Computed values

1. Sc3Si (Pnma), neutral Sc vacancy (12-fold site), 32-atom cell: HSEsol density of states within about 0.4 eV of the Fermi level 0.815 states/eV per atom
2. orthorhombic ordered Zr$_{0.75}$Ti$_{0.25}$N (Cmmm, No. 65), neutral point defect $\mathrm{N_{i}}$, 32-site supercell: DFT-PBEsol density of states within about 0.4 eV of the Fermi level 0.328 states/eV per atom
3. monoclinic Ni$_3$AlAg$_2$Cu$_9$ (Cm, No. 8): DFT-PBEsol density of states within about 0.4 eV of the Fermi level 0.525 states/eV per atom, spin polarisation near the Fermi level -1.91 %, largest spin moment on one atom 0.039 μB, energy of mixing from NiAgCu3 and NiAlCu3 in the R3m structure -30.81 meV/atom
4. tetragonal MgLa$_2$Al (P4/mmm, No. 123), neutral point defect $\mathrm{La_{Al}}$, 32-site supercell: hybrid DFT (HSE06) density of states within about 0.4 eV of the Fermi level 0.672 states/eV per atom